Simulation summary

HSE06-D3(BJ)//r2SCAN+rVV10 run on amorphous Al2O3 surface with an OH density of 7.2 nm⁻², trimethylgallium adsorbed, simulation cell cross-section 1.11 nm² (remark: not checked against measurements; includes a surface proton's move; one patch of a glass that a learned potential made; the slab has a lower form) finished: molecular E_ads, negative for exothermic adsorption = -1.38 eV